Simulation summary

Formula; Space group; Case; Theory; Remark; Result
Br-covered Pt(111) at a coverage of 15.0 Br atoms/nm², starting from the clean surface; -; 0.80 nm² surface cell; r2SCAN+rVV10; "a rebuilt layer, which a real surface needn't reach; r2SCAN+rVV10's magnetism here may be an artefact; this method missed its lab check on level shifts"; "E_vac − E_F 6.33 eV; work function shift with respect to the unmodified surface 0.53 eV"
ordered Ge0.25Si0.75; No. 115; oxygen interstitial (O_i), ordered phase of the alloy; HSE06; -; d_NN(O–Si) at q = 0 1.62 Å
amorphous In-Zn mixed oxide with a molar In-to-Zn ratio of 1:2; -; "In atom (neighbours O at 2.05, 2.05, 2.08 and 2.10 Å; nearest metal Zn at 3.06 Å; 2.52 Å from the defect) at an O vacancy (charge +1; the missing O was bonded to 4 In; nearest metals In at 1.9 Å, In at 2.0 Å, In at 2.5 Å, Zn at 2.9 Å and In at 3.0 Å)"; LAK on r2SCAN geometries; "not checked against measurements; a learned potential made the glass; it may ionize in a larger cell; the isotropic part lacks core polarization; this form is never the stable one in HSE06"; "isotropic hyperfine parameter a for In-115 4.6 MHz; ¹¹⁵In A-tensor principal value (smallest by absolute value) 1.9 MHz; ¹¹⁵In hyperfine coupling tensor principal component (intermediate in magnitude) 3.0 MHz; largest-magnitude eigenvalue of the In-115 hyperfine matrix 8.9 MHz"
Si; -; gold-indium pair (Au_Si–In_Si), q = -2; r2SCAN; "such values missed their lab check; one k-point can split like atoms by about 0.3 eV; the frozen core may make Si's shifts 10 to 20% too large"; "Si 2p XPS binding energy shift from the pristine host (initial-state approximation, one atom 2.8 Å away from the defect center) -1.06 eV; initial-state Si 2p core-level shift (CLS) in binding energy vs. pristine bulk, mean over 2 atoms 2.9 Å from the defect centre -1.08 eV; initial-state Si 2p core-level shift (CLS) in binding energy vs. pristine bulk, mean over 2 atoms 3.2 Å from the defect centre -0.85 eV; Si 2p XPS binding energy shift from the pristine host (initial-state approximation, one atom 3.3 Å away from the defect center) -0.88 eV; initial-state Si 2p core-level shift (CLS) in binding energy vs. pristine bulk, mean over 2 atoms 4.0 Å from the defect centre -0.67 eV; initial-state Si 2p core-level shift (CLS) in binding energy vs. pristine bulk, mean over 2 atoms 4.2 Å from the defect centre -0.55 eV"
BHBr2* dissociation to BHBr* + Br* at the (110) surface of molybdenum; -; -; rev-vdW-DF2; "this method missed its lab check; the saddle is mainly another motion than the bond's breaking"; "activation barrier relative to the adsorbed reactant 0.01 eV; apparent activation barrier, referenced to the gas-phase reactant -2.77 eV"
Ta(110) with a top layer of composition Ta0.75Si0.25; -; -; r2SCAN+rVV10; the added element's arrangement is assumed; d-band center of surface-layer Ta relative to the Fermi level 1.08 eV
SiBr4/a-Al2O3 with 7.2 surface OH groups per nm²; -; adsorbed as the whole molecule, 0.90 per square nanometre; r2SCAN+rVV10; "one small patch, and a learned potential made the glass; the surface is metastable, as it has a lower form; at best metastable, as a reacted form is lower in r2SCAN+rVV10"; "net charge of the adsorbed species by Bader partitioning 0.06 e; VL shift upon adsorption 1.01 eV"
amorphous SiOCN with 11 at.% H (Si40O40N18C10H14 model); -; one NH3 molecule; transition-state theory on rev-vdW-DF2 on r2SCAN+rVV10 geometries; "not checked against measurements; the glass is a bond-switching model; uncertain by an order of magnitude or more; a real film may be far more permeable"; "log10 of the permeability coefficient in mol/(m·s·Pa) at infinite dilution and 200 °C, median over 5 simulation cells -22.3; log10 of the permeability coefficient in mol/(m·s·Pa) at infinite dilution and 400 °C, median over 5 simulation cells -20.3"
4H-SiC(0001) surface with each topmost Si atom capped by one H atom; -; "O atom (in H3O4Ru; bonded to H and Ru, and to Si of the surface; O-Ru 2.25 Å, O-surface Si 1.70 Å) of reacted RuO4 (split into ORu (on C and Si) and 3 × OH (with H from the slab, on Si)), at a coverage of 1.02/nm²"; r2SCAN ΔSCF on r2SCAN+rVV10 geometries; "not checked against measurements; other products may be lower"; "O 1s core-level shift with respect to Ru-bound O in gaseous RuO4 -1.28 eV; initial-state part of BE(O 1s) − BE(1s of Ru-bonded O in RuO4 gas) -0.94 eV; O 1s BE shift due to final-state effects, referenced to O bound to Ru in RuO4 vapor -0.34 eV"
perovskite compound BaTiO3; -; (111) thin film, +2% in-plane biaxial strain, Cm symmetry; PBEsol; not checked against measurements; "strain energy E_strain relative to the zero-stress cell 42.8 meV per formula unit; mean biaxial stress (negative if compressive) 5.2 GPa"
OH-terminated α-cristobalite SiO2(101) bearing 4.9 single Si–OH groups per square nanometer; -; "C atom (in C5H9N2, which has no bond to the surface; bonded to H, C and N; one of 2 alike) of reacted 1,3-dimethylimidazol-2-ylidene (turned into C5H9N2 (with H from the slab, with no bond to the surface)), at a coverage of 0.61/nm²"; r2SCAN ΔSCF on r2SCAN+rVV10 geometries; "not checked against measurements; other products may be lower"; "core-level C 1s binding-energy shift (relative to C bonded to H, C and N in gaseous IMe) 1.30 eV; initial-state part of the C 1s shift (relative to C bonded to H, C and N in gaseous IMe) 1.89 eV; final-state (screening) part of the C 1s shift (relative to C bonded to H, C and N in gaseous IMe) -0.59 eV"
non-crystalline InGaZnO4 formed by cooling at 3 kelvin per picosecond; -; "O atom (bonded to 2 In and 2 Zn; 3.25 Å from the defect) at an O vacancy holding one H (charge -1; as H on metal; the missing O was bonded to 2 In, 1 Ga and 1 Zn; nearest metals Zn at 1.7 Å, Ga at 1.7 Å, In at 2.0 Å, In at 2.3 Å and Zn at 3.2 Å)"; r2SCAN; "not checked against measurements; a learned potential made the glass; it may ionize in a larger cell; metals trap two of the electrons, and in HSE06 such forms are almost never as stable as charge +1; without the cell's charged background, about 0.2 eV higher per unit of positive charge; with the core hole its sign may differ"; "initial-state ΔBE(O 1s) vs. the O mean in the defect-free film 0.10 eV; initial-state O 1s core-level binding energy shift relative to the same atom in the defect-free structure -0.23 eV"
CO⁺ + FeI + 2e⁻ fragmentation channel of gas-phase FeI(CO) under electron impact; -; -; CCSD(T)//ωB97X-D3(BJ); "not checked against measurements; a ground state's spin is unsure"; thermochemical threshold E_th(0 K) 15.70 eV
antimony substituted for silicon at the coincidence interface between silicon-terminated CoSi2(111) and beta-Si3N4(0001); -; substituting on the most open Si site, one solute atom per 0.49 nm², matched at 4:1 surface cells, rotated by 0°, Si3N4 strained by -1.2% and -1.2%; r2SCAN; "not checked against measurements; an idealized interface, with no sites tried inside the Si3N4"; ΔE_seg from a substitutional site in bulk CoSi2 (negative = attractive) -0.22 eV
HI adsorbed on bare TiN(100); -; coverage 0.86 per nm², intact; rev-vdW-DF2; "the same calculation in r2SCAN+rVV10 missed its lab check; the program warned about an electronic state; at best metastable, as a reacted form is lower in r2SCAN+rVV10"; adsorption energy (negative if bound) -0.37 eV
Sc9Ni5Ge8; No. 71; r2SCAN-relaxed structure, a < b < c; LAK; -; "areal ballistic conductance for transport normal to the (001) plane 0.147 ×10¹⁵ S/m²; areal ballistic conductance for transport normal to the (100) plane 0.419 ×10¹⁵ S/m²; areal ballistic conductance for transport normal to the (010) plane 0.219 ×10¹⁵ S/m²; areal ballistic conductance for transport normal to the (110) plane 0.395 ×10¹⁵ S/m²; areal ballistic conductance for transport normal to the (101) plane 0.413 ×10¹⁵ S/m²; areal ballistic conductance for transport normal to the (011) plane 0.217 ×10¹⁵ S/m²"
HF adspecies on the Si termination of NbSi2(10-12); -; -; detailed balance with unit sticking on r2SCAN+rVV10//rev-vdW-DF2; the same calculation in rev-vdW-DF2 missed its lab check on binding energies; "log10 of the thermal desorption rate constant k_des in s⁻¹ at 200 °C 11.6; log10 of the thermal desorption rate constant k_des in s⁻¹ at 300 °C 11.9; log10 of the thermal desorption rate constant k_des in s⁻¹ at 400 °C 12.1"
ruthenium thermal ALD on Ru(0001), metal precursor Ru(C5H4C2H5)2, co-reactant H2; -; doses: 10 Pa for 2 s then 100 Pa for 10 s, with 5 s purges; a mean-field microkinetic model on optB88-vdW//rev-vdW-DF2 (worse than guessing on published processes); "this model missed its lab check; the model has no sink for the precursor's carbon, so any that stays limits growth; no growth of Ru, with solid C favoured; that may be false, as this functional puts deposition too far uphill"; "net areal density of Ru atoms added per cycle at 100 °C 0.00 atoms/nm²; net areal density of Ru atoms added per cycle at 200 °C 0.00 atoms/nm²; net areal density of Ru atoms added per cycle at 300 °C 0.043 atoms/nm²"
one In atom on free-standing pristine monolayer InSe; -; -; HSE06+rVV10 on r2SCAN+rVV10 geometries; "the same calculation in r2SCAN+rVV10 missed its lab check; may not be converged"; "binding energy at the most stable site, relative to the free atom (positive = bound) 1.13 eV; energy of the transition state for crossing the sheet, with the free atom as zero 0.60 eV"
loss of H⁺ from the neutral complex [MoO2(C2O4)(H2O)2] to give [MoO2(C2O4)(OH)(H2O)]⁻ in water; -; ligand, in any protonation state: oxalate; ωB97M-V/SMD//B3LYP-D4 with 12 explicit outer waters plus a DLPNO-CCSD(T) correction found without them; "the same calculation in ωB97M-V/SMD missed its lab check; the method's mean absolute error on like measurements is 1.9 log units"; −log₁₀ K_a (T = 25 °C) 0.4
baddeleyite (ZrO2); -; cobalt replacing zirconium (Co_Zr), lowest-energy configuration for each charge state; DD-r2SCAN; "the supercell may bias an open shell's anisotropy; not checked against measurements"; "linear strain dependence of the formation energy under in-plane biaxial tension on (001), defect charge -2, Fermi level pinned at the valence band edge -60 meV/%; strain coefficient of the formation energy for uniaxial stress along [100], tension positive, charge state q = -2, E_F = VBM -92 meV/%"
fluorite-type CoSi2; Fm-3m; Ge on Co's site; r2SCAN; not checked against measurements; "relaxation volume 10.5 Å³; biaxial strain coefficient of the formation energy, (001) plane, tensile strain positive -103 meV/%; dE_f/dε (uniaxial stress ∥ [100], tensile ε > 0) -32 meV/%"
O at the S site of a free-standing 2H-phase Janus MoSSe monolayer; -; -; r2SCAN+rVV10; not checked against measurements; formation energy in the neutral charge state with gas-phase O2 and α-S as references -1.12 eV
Ga vacancy near the interface of Al2O3 on GaN(0001); -; d = 3.4 Å from interface 1 into GaN, (0001) Ga-face of GaN abutting Al2O3, NN: 4 N; HSE06; "one site in one model; not converged with the cell's size; this method missed its lab check"; U_eff = E(q+1) + E(q−1) − 2E(q) at q = -2 -0.21 eV
gas-phase reaction IrI2 → IrI + I; -; -; a collision-limit estimate on ωB97M(2)//PBE0-D3(BJ); "not checked against measurements; spin-orbit coupling is treated only roughly"; "log10 of an upper bound on the high-pressure rate constant in s⁻¹ at 200 °C -14.6; log10 of an upper bound on the high-pressure rate constant in s⁻¹ at 300 °C -9.1; log10 of an upper bound on the high-pressure rate constant in s⁻¹ at 400 °C -5.3"
NbRh; No. 10; -; PBEsol; "not checked against measurements; the lattice has imaginary phonons at 295 K in one or more functionals"; "areal ballistic conductance for transport normal to the (111) plane 1.06 ×10¹⁵ S/m²; average Sharvin conductance per unit area over all plane orientations 1.00 ×10¹⁵ S/m²"
monoclinic HfO2; -; nitrogen replacing oxygen (N_O), at the O site with 3 Hf neighbors (average distance 2.08 Å), spin moment 1 μB in the +2 charge state and 0 μB in the +1 charge state, with the +1 charge state in a metastable structure; HISS; "it has rearranged away from the named sites; one charge is never the lowest (negative U); such barriers missed their lab check, and real ones can be far lower"; "electron capture barrier E_b (classical, CCD, initial charge state q = +2) 2.44 eV; Marcus electron-capture barrier, q = +2 0.82 eV"
Al3Sc; No. 221; substitutional Fe solute on the Sc site at a coherent (111) twin boundary; PBEsol on r2SCAN geometries; "not checked against measurements; the reference site may not be converged"; "E_seg at the site nearest the fault plane, negative for binding -0.012 eV; segregation energy at the lowest-energy site near the fault (negative = bound) -0.200 eV"
bare bixbyite In2O3(111); -; reaction InCl3(NH3)* + 3 H* (on O) → In vacancy holding 3 H + InCl3(NH3)(g) at a top In atom (originally bonded to 5 O), 1.78 nm² cell; HSE06-D3(BJ)//r2SCAN+rVV10; "not checked against measurements; a state may be metastable; the last uptake includes an O atom's return to its site"; desorption energy of the volatile etch product 3.03 eV
second transition state in the aqueous cleavage of the Si-O bond of Si(CH3)(OH)2-OSiH3 (a cluster model of a low-k organosilicate) by H2PO4⁻; -; "3 further explicit waters, etchant at 1 mol/L, associative path; at this point: Si-O breaks and H transfer"; ωB97M-V/SMD//B3LYP-D4; -; "WBI of the Si–O bond to the leaving group 0.36; IAO partial charge of the central Si 1.77 e; IAO charge on the leaving O -0.93 e"
amorphous Ga-Zn mixed oxide with a molar Ga-to-Zn ratio of 2:1; -; "O atom (bonded to 1 Ga and 2 Zn; 3.73 Å from the defect) at an O vacancy holding two H (charge +2; as one H on metal and a hydroxyl; the missing O was bonded to 3 Ga; nearest metals Ga at 1.6 Å, Ga at 2.0 Å, Ga at 2.7 Å, Ga at 3.4 Å and Ga at 3.4 Å)"; LAK on r2SCAN geometries; "such values missed their lab check; a learned potential made the glass; includes a lasting rearrangement of the glass"; ¹⁷O C_Q 4.71 MHz
La_Ti in TiN(111)/o-Hf0.5Zr0.5O2/TiN(111) (O excess of 5.6 nm⁻²); -; at interface 1 in the electrode's terminating plane, bound to 3 N + 3 O, defect density 6.3×10¹³ per cm²; HSE06; "one site in one model; run without spin; a hybrid's energy for a metal is a doubtful reference; not checked against measurements"; defect formation energy with E_F fixed at the electrode's Fermi level and bulk dhcp La and hcp Ti as reservoirs 2.29 eV